DFT results

Task: estimate the r²SCAN result for the (110) surface of Nb5Mo4Co (P4/mmm) (4.5 Å film).
Answer: work function φ 4.4 eV

Q: What does HSE give for a cubic HfIrSn(110) slab (F-43m, No. 216) (6.7 Å thin film)?
A: The work function φ is 4.1 eV.

Q: What does GGA-PBEsol give for a (101)-oriented film of RuIrCu (thickness of about 10 Å, with substitution of the outermost Cu by Ag)?
A: The work function φ is 4.7 eV.

Task: estimate the r2SCAN+SOC result for a tetragonal LaSc2In3(101) slab (P4/mmm, No. 123) (10.3 Å thin film).
Answer: work function φ 3.5 eV

Q: What does r²SCAN give for a trigonal Nb3CrAl2C2(11-20) slab (P3m1, No. 156) (6.1 Å thin film) (remark: doubtful)?
A: The work function φ is 3.7 eV.

Q: What does HISS give for a (100)-oriented film of HfMn2P2 (film thickness ~8 Å, plane indexed on the ordered lattice, Re replacing the outermost Mn atoms)?
A: The work function φ is 4.9 eV.

Task: estimate the r2SCAN+SOC result for a (10-10)-oriented film of SrLaIn (~10 Å thick).
Answer: work function φ 3.2 eV

Task: estimate the r²SCAN result for a tetragonal MgY2Au(110) slab (P4/mmm, No. 123) (10.4 Å thin film).
Answer: work function φ 3.6 eV

Task: estimate the HSE result for a tetragonal MnPd3Ga2(110) slab (P4/mmm, No. 123) (4.4 Å thin film).
Answer: work function φ 4.6 eV

Q: What does r²SCAN give for an orthorhombic Co2PtCu2(110) slab (Immm, No. 71) (4.2 Å thin film)?
A: The work function φ is 5.1 eV.

Q: What does DFT-LDA give for a monoclinic Ti2Al5(100) slab (C2/m, No. 12) (5.7 Å thin film)?
A: The work function φ is 3.4 eV.

Task: estimate the rVV10 result for an ultrathin sheet of monoclinic Hf3TaSe8 (P2/m, No. 10) (2 ML).
Answer: work function φ 5.1 eV

Q: What does GGA-PBEsol give for the (010) surface of Ru2Si (Pnma) (4.0 Å film)?
A: The work function φ is 4.8 eV.

Q: What does rev-vdW-DF2 give for an orthorhombic Ba2SrPd(010) slab (Immm, No. 71) (12.1 Å thin film)?
A: The work function φ is 2.3 eV.

As measured, Au (Fm-3m) has a work function of 5 eV.
Task: estimate the r2SCAN+SOC result for a body-centered cubic gold(311) slab (12.2 Å thin film).
Answer: work function φ 5.3 eV

Task: estimate the DFT-LDA result for the (110) surface plane of orthorhombic sodium ozonide (NaO3) (Imm2, No. 44) (13.4 Å thin film).
Answer: work function φ 4.6 eV

Task: estimate the DFT-LDA result for a sheet of Mo4ReS8Se2 (Cm) (1 layer) (remark: doubtful).
Answer: work function φ 4.3 eV

Q: What does HSE give for a (101)-oriented film of Ca4PtAu (t_film ≈ 12 Å, surface ∥ parent {111}_cubic)?
A: The work function φ is 2.8 eV.

Q: What does r²SCAN give for a trigonal Sc2Ir3Zn(10-10) slab (P-3m1, No. 164) (11.5 Å thin film)?
A: The work function φ is 3.8 eV.

Q: What does r²SCAN give for the (001) surface of Au2Pd3Sn2 (C2/m) (13.1 Å film)?
A: The work function φ is 4.6 eV.

Task: estimate the GGA-PBEsol result for an ultrathin sheet of Sc2PTe2.
Answer: work function φ 5.3 eV

Task: estimate the GGA-PBEsol result for a hexagonal Hf4GaAsN2(11-20) slab (P-6m2, No. 187) (6.6 Å thin film).
Answer: work function φ 3.5 eV

Task: estimate the DFT-LDA result for a rhombohedral WPt5(10-10) slab (R32, No. 155) (4.2 Å thin film).
Answer: work function φ 5.2 eV

Task: estimate the r²SCAN result for a tetragonal ScNbSi(100) slab (I4/mmm, No. 139) (3.8 Å thin film).
Answer: work function φ 3.5 eV